Simulation summary

HSE06 on r2SCAN geometries predicts that an O atom (bonded to 4 In; 3.56 Å from the defect) at interstitial H (charge -1; as a hydroxyl; nearest metals Zn at 2.4 Å, Ga at 2.4 Å, Ga at 2.5 Å, Ga at 2.6 Å and In at 2.7 Å) in low-density amorphous InGaZnO4 (5.53 g/cm³) (remark: such values missed their lab check; a learned potential made the glass; metals trap two of the electrons, and in HSE06 such forms are almost never as stable as charge +1; includes a lasting rearrangement of the glass) has a C_Q (e²qQ/h) of ¹⁷O of -1.60 MHz.